SiO2(101) (α-cristobalite, single SiOH: 4.9 nm⁻²), Si atom (in C6H14NSi; bonded to N and 2 C, and to O of the surface) of the adsorbed product of the step O-H* + SiMe3(NC4H8) → O-SiMe2(NC4H8)* + CH4, adsorbed at an areal density of 0.61/nm²; HSE06 ΔSCF on r2SCAN+rVV10 geometries (remark: not checked against measurements; the product may have lower forms); core-level Si 2p3/2 binding-energy shift (relative to Si bonded to N and 3 C in gaseous SiMe3(NC4H8)) 1.29 eV